Computed values

Calculations on holes in thallium bismuth ditelluride in R-3m with r2SCAN with spin–orbit coupling (remark: The undoped crystal's own electrons and holes change the coefficient by 10 μV/K or more up to 10¹⁹ per cm³ at 300 K, up to 10¹⁹ at 600 K and up to 10²⁰ at 900 K, and the second set's often at heavier doping and lower temperature too. Those values, of which some even have their sign reversed, hang on the gap, and on giving electrons and holes the same relaxation time. r2SCAN usually makes a gap too narrow. HSE06 gives these bands a gap of 0.05 eV) yield a maximum PF/τ at 300 K with a Seebeck coefficient of at least 100 μV/K in magnitude of 8.7 ×10¹⁰ W/(m K² s) and a maximum PF/τ at 600 K with a Seebeck coefficient of at least 100 μV/K in magnitude of 40 ×10¹⁰ W/(m K² s). Calculations on electrons in BaSrMgP2 in Cmc21 with r2SCAN with spin–orbit coupling yield a maximum PF/τ at 300 K with a Seebeck coefficient of at least 100 μV/K in magnitude of 4.5 ×10¹⁰ W/(m K² s). Calculations on holes in Ta3O6N in Cm with r2SCAN with spin–orbit coupling yield a maximum PF/τ at 300 K of 6.6 ×10¹⁰ W/(m K² s), a maximum PF/τ at 600 K of 7.2 ×10¹⁰ W/(m K² s) and a maximum PF/τ at 900 K of 7.6 ×10¹⁰ W/(m K² s). Calculations on holes in Mg3Nb2O8 in C2/m with r2SCAN with spin–orbit coupling yield a maximum PF/τ at 300 K of 23 ×10¹⁰ W/(m K² s), a maximum PF/τ at 600 K of 31 ×10¹⁰ W/(m K² s) and a maximum PF/τ at 900 K of 32 ×10¹⁰ W/(m K² s).